DFT results

Calculations on a surface Ir atom (bonded to 9 Ir, and to Ti of the adsorbate; level with the adsorbate-free surface's top heavy atom) beside intact adsorbed Ti(OMe)4 on adsorbate-free Ir(111) (adsorbed at a surface density of 0.98 × 10¹⁴ per cm²) with r2SCAN+rVV10 yield a shortest bond length Ir-Ir of 2.64 Å, a longest bond length Ir-Ir of 2.88 Å and a bond length Ir-Ti (to the adsorbate) of 2.43 Å.